Calculated properties

Crystal	Space group	System	Functional	Result
indium gallium arsenide (In$_{6}$GaAs$_{7}$)	Cm	P replacing As (site 3 of 7), on 1 of 21 sublattice sites	PBEsol	substitution energy 0.0 eV
BaBePH	P3m1	(11-20) surface, 9.9 Å film	HISS	ionization energy 4.2 eV